CaGaSn [P63/mmc], (0001) surface, ending in half a plane of Ca over Sn by r2SCAN => specific surface energy 0.76 J m⁻²
rock-salt strontium monoselenide, Na_Sr, in the growth limit that most favours this defect by r2SCAN+rVV10 with HSE06 band edges (remark: further charges may be stable) => energy of formation for net charge +1 with the electron chemical potential at the VBM 1.60 eV, energy of formation for net charge 0 with the electron chemical potential at the VBM 1.00 eV, energy of formation for net charge -1 with the electron chemical potential at the VBM 1.39 eV
SrCuSbOSe₂ [No. 11], Hᵢ by HSE06 (remark: further charges may be stable) => ε(+1/−1) − E_v 1.27 eV, E_c − ε(+1/−1) 0.59 eV
Be2SeS [I-42d], interstitial H by r2SCAN with HSE06 band edges => PL band width W(300 K) for electron capture by the 0 state 0.64 eV
yttrium monoaluminate perovskite, Y_Al by r2SCAN with HSE06 band edges (remark: further charges may be stable) => unpaired electron count at charge +1 1, unpaired electron count at charge 0 0.00, unpaired electron count at charge -1 1, unpaired electron count at charge -4 0.00
orthorhombic tin(II) selenide [No. 62], F_Se by DD-RSH-CAM (remark: further charges may be stable) => ε(+1/0) − E_v 0.97 eV, E_c − ε(+1/0) 0.00 eV
γ-indium(II) selenide, Cl_Se, 3a (0, 0, 0.28), allowed μ_i giving the lowest defect ΔH_f by r2SCAN+rVV10 with HSE06 band edges => energy of formation for net charge +1 with the electron chemical potential at the VBM 0.08 eV, energy of formation for net charge 0 with the electron chemical potential at the VBM 1.21 eV, energy of formation for net charge -1 with the electron chemical potential at the VBM 2.35 eV
zinc-blende CdTe [F-43m], I on Te's site by HSE06 => spin magnetic moment in the +1 charge state 0 μB
SiC [P3m1], V on Si's site, site 1b at 1/3 2/3 0.6 by HSE06 => ε(+1/0) − E_v 1.12 eV, E_c − ε(+1/0) 1.51 eV, ε(0/−1) − E_v 1.99 eV, E_c − ε(0/−1) 0.64 eV [measured: SiC (4H, P63mc): defect level below the conduction band 1.42 eV (for V, donor, V5+/V4+, Hall effect), defect level below the conduction band 0.97 eV (for V, acceptor, V4+/V3+, radiotracer DLTS); SiC (6H, P63mc): defect level above the valence band 1.45 eV (for V, donor, Si site), defect level above the valence band 2.4 eV (for V, acceptor)]
NaSr₃TaO₆ [No. 167], (112̄0) surface, outermost layer 2 Sr, subsurface 2 O, from the bulk band edges by r2SCAN => EA -0.48 eV
β-silver aluminium oxide, (100) surface, outermost layer O, subsurface AgAl, from the bulk band edges by r2SCAN => EA 4.80 eV
wurtzite zinc monoxide [No. 186], Co_Zn by HSE06 => zero-phonon line (ZPL) for electron capture at q = +1 1.54 eV, reorganisation energy λ for electron capture by a centre of charge +1 0.93 eV, avg. phonon energy (e⁻ capture at q = +1) 74 meV, HR factor S, lower limit (e⁻ capture, charge state +1) 12.5, classical NMP barrier (e⁻ capture, initial charge state +1) 0.10 eV